First-principles data

Task: estimate the HISS result for oxygen vacancy near the a-SiO2/a-InGaZnO4 interface (model 2) (6.6 Å into the a-InGaZnO4 from interface 1) (remark: one site in one model; shallow levels aren't counted; a nearby site is lower; a lower state of another sort isn't counted; a lower structure may be missing).
Answer: stable defect charge at E_F − E_V = 0, with E_V that of a-InGaZnO4 2 e and equilibrium defect charge in the n-type limit, E_F = E_C of amorphous InGaZnO4 0.00 e